First-principles data

- Bi1 Ge1 Sc1 Te4, sheet: PBEsol (remark: doubtful) VBM depth below vacuum 5.70 eV